With PBE0-D3(BJ), we obtain for the gas-phase reaction ZrCp(NEt2)3 → ZrCp(NEt2)2 + NEt2 a d(Zr-N) to the leaving ligand in the reactant of 2.086 Å, a total Wiberg-Mayer bond index to the leaving ligand of 0.91, a relaxed force constant of the breaking bond of 248 N/m, a Σq_Bader over the atoms of the leaving ligand, reactant state of -0.61 e and a vertical bond dissociation energy, electronic energy only of 381 kJ/mol.

With r2SCAN, we obtain for interstitial Ag in monoclinic HfO2 [P21/c] (charge +1) a Bader charge of one Hf atom 2.8 Å from the defect center of 2.61 e, a Bader charge of one Hf atom 2.9 Å from the defect center of 2.63 e, a Bader charge of one Hf atom 3.1 Å from the defect center of 2.65 e, a Bader charge of one Hf atom 3.2 Å from the defect center of 2.65 e, a Bader charge of one O atom 3.2 Å from the defect center of -1.35 e and a Bader charge of one O atom 3.3 Å from the defect center of -1.36 e.

With r2SCAN, we obtain for an O atom (bonded to 1 In, 1 Ga and 1 Zn; 2.26 Å from the defect) at interstitial H (charge -1; as H on metal; nearest metals Ga at 1.6 Å, Ga at 1.8 Å, Ga at 2.6 Å, Zn at 2.7 Å and Zn at 3.4 Å) in amorphous InGaZnO4 of low density (5.24 g/cm³) (remark: such values missed their lab check; a learned potential made the glass; usually not the lowest form at this charge) an electric quadrupole coupling constant C_Q of the O-17 nucleus of 5.00 MHz and an electric-field-gradient (EFG) asymmetry η of 0.53.

Calculations on the loss of one H atom from adsorbed NH3 to the Ir(111) surface, leaving NH2* and H*, at a fluorine precoverage of 13.6 atoms per nm² (supercell area of 1.03 nm²) with RPBE//rev-vdW-DF2 yield an activation energy (Ea) relative to the adsorbed reactant state of 2.32 eV, an activation energy of the reverse reaction from the separately adsorbed products of 0.80 eV and a difference in gas-referenced transition-state energy between the covered and clean surfaces (covered − clean) of -0.48 eV.